r²SCAN run on monoclinic Ca2H13B3 (Pm) finished: cell volume per atom = 9 Å3/atom